Simulation summary

| compound | space group | theory | cohesive energy from auxiliary-field quantum Monte Carlo [eV/atom] | relative correlation contribution to the cohesive energy [%] |
|---|---|---|---|---|
| Ag2MgSe4Sn | P-42m | AFQMC on cohesion (with the RPA's size correction) | 3.219 | 44 |
| CdGaSSb | R3m | AFQMC on cohesion (with the RPA's size correction) | 2.983 | 47 |
| CdMgO2 | R-3m | AFQMC on cohesion (with the RPA's size correction) | 4.126 | 40 |
| Na2O5Ti2 | C2/m | AFQMC on cohesion (with the RPA's size correction) | 5.58 | 41 |
| alpha-Li3N | - | AFQMC on cohesion (with the RPA's size correction) | 2.90 | 48.6 |
| H6Na2Pt | Fm-3m | AFQMC on cohesion (with the RPA's size correction) | 2.89 | 34 |
| Al2O4Pb | Ama2 | AFQMC on cohesion (with the RPA's size correction) | 5.80 | 33 |
| Ba2O8P2Sr | R-3m | AFQMC on cohesion (with the RPA's size correction) | 5.82 | 34.4 |